Calculated properties

At the LDA level, cation-deficient wurtzite Zn0.67Mg0.33O with 2.08% of cation sites vacant to compensate Al on 4.17% of cation sites (no applied stress, one quasirandom Zn29Mg16Al2O48 supercell, lowest-energy route found for polarity inversion of 48 f.u., path unconstrained) (remark: not checked against measurements) shows a ferroelectric switching barrier of 36.3 meV per formula unit.